Calculated properties

PaCoGeH2 [P-6m2] was studied in the learned potential PET-OMATPES, at its own relaxed structure and not DFT's, where its volume, as a learned potential alone relaxes it equals 11.73 Å³ per atom, its formation energy, as a learned potential alone relaxes it equals -0.413 eV per atom and its energy above rivals, as a learned potential alone relaxes it equals 28 meV per atom. K2Bi4O9 [Cmm2] was studied in the learned potential PET-MAD, at its own relaxed structure and not DFT's, where its volume, as a learned potential alone relaxes it equals 15.92 Å³ per atom, its formation energy, as a learned potential alone relaxes it equals -1.236 eV per atom and its energy above rivals, as a learned potential alone relaxes it equals 54 meV per atom. Within the learned potential PET-OMATPES, at its own relaxed structure and not DFT's, Zr<sub>2</sub>VH<sub>6</sub> [I4/mmm] is found to have a volume, as a learned potential alone relaxes it of 8.34 Å³ per atom, a formation energy, as a learned potential alone relaxes it of -0.486 eV per atom and an energy above rivals, as a learned potential alone relaxes it of 12 meV per atom. Within a learned potential, which relaxed it where DFT didn't, ScZrGe [P-62m] is found to have a volume, as a learned potential alone relaxes it of 20.35 Å³ per atom, a formation energy, as a learned potential alone relaxes it of -0.664 eV per atom and an energy above rivals, as a learned potential alone relaxes it of 128 meV per atom. Within the learned potential PET-MAD, at its own relaxed structure and not DFT's, K<sub>2</sub>TlBiF<sub>6</sub> [P2<sub>1</sub>] is found to have a volume, as a learned potential alone relaxes it of 19.56 Å³ per atom, a formation energy, as a learned potential alone relaxes it of -2.647 eV per atom and an energy above rivals, as a learned potential alone relaxes it of 26 meV per atom. KAg<sub>3</sub>F<sub>6</sub> [C2/m] was studied in the learned potential PET-MAD, at its own relaxed structure and not DFT's, where its volume, as a learned potential alone relaxes it equals 19.12 Å³ per atom, its formation energy, as a learned potential alone relaxes it equals -1.528 eV per atom and its energy above rivals, as a learned potential alone relaxes it equals 131 meV per atom. Within the learned potential PET-OMATPES, at its own relaxed structure and not DFT's, KMn2HS2 [P4/mmm] is found to have a volume, as a learned potential alone relaxes it of 18.68 Å³ per atom, a formation energy, as a learned potential alone relaxes it of -0.900 eV per atom and an energy above rivals, as a learned potential alone relaxes it of 78 meV per atom. Within the learned potential PET-MAD, at its own relaxed structure and not DFT's, Hf<sub>2</sub>OsCl<sub>2</sub> [P-3m1] is found to have a volume, as a learned potential alone relaxes it of 22.35 Å³ per atom, a formation energy, as a learned potential alone relaxes it of -1.170 eV per atom and an energy above rivals, as a learned potential alone relaxes it of 233 meV per atom. Within a learned potential, which relaxed it where DFT didn't, KRuWO6 [P4/nmm] is found to have a volume, as a learned potential alone relaxes it of 13.10 Å³ per atom, a formation energy, as a learned potential alone relaxes it of -1.646 eV per atom and an energy above rivals, as a learned potential alone relaxes it of 150 meV per atom. CaZrGe [P4/nmm] was studied in the learned potential PET-MAD, at its own relaxed structure and not DFT's, where its volume, as a learned potential alone relaxes it equals 24.47 Å³ per atom, its formation energy, as a learned potential alone relaxes it equals -0.648 eV per atom and its energy above rivals, as a learned potential alone relaxes it equals 118 meV per atom. GdW<sub>3</sub>Re<sub>3</sub> [P6<sub>3</sub>/mmc] was studied in the learned potential PET-OMATPES, at its own relaxed structure and not DFT's, where its volume, as a learned potential alone relaxes it equals 17.07 Å³ per atom, its formation energy, as a learned potential alone relaxes it equals 0.242 eV per atom and its energy above rivals, as a learned potential alone relaxes it equals 314 meV per atom. Within a learned potential, which relaxed it where DFT didn't, Rb<sub>9</sub>Mn<sub>2</sub>Se<sub>4</sub>F<sub>5</sub> [I4/mmm] is found to have a volume, as a learned potential alone relaxes it of 29.35 Å³ per atom, a formation energy, as a learned potential alone relaxes it of -1.993 eV per atom and an energy above rivals, as a learned potential alone relaxes it of 81 meV per atom. NiFeAsO5 [C2/c] was studied in the learned potential PET-OMATPES, at its own relaxed structure and not DFT's, where its volume, as a learned potential alone relaxes it equals 11.70 Å³ per atom, its formation energy, as a learned potential alone relaxes it equals -1.360 eV per atom and its energy above rivals, as a learned potential alone relaxes it equals 9 meV per atom. TiNi4P2 [P42/mnm] was studied in a learned potential, which relaxed it where DFT didn't, where its volume, as a learned potential alone relaxes it equals 11.58 Å³ per atom, its formation energy, as a learned potential alone relaxes it equals -0.705 eV per atom and its energy above rivals, as a learned potential alone relaxes it equals 34 meV per atom. RaAgSb2 [I4/mmm] was studied in the learned potential PET-MAD, at its own relaxed structure and not DFT's, where its volume, as a learned potential alone relaxes it equals 33.27 Å³ per atom and its formation energy, as a learned potential alone relaxes it equals -0.517 eV per atom. Within a learned potential, which relaxed it where DFT didn't, BiCr<sub>2</sub>AsO<sub>6</sub> [R3] is found to have a volume, as a learned potential alone relaxes it of 13.61 Å³ per atom, a formation energy, as a learned potential alone relaxes it of -1.811 eV per atom and an energy above rivals, as a learned potential alone relaxes it of 20 meV per atom.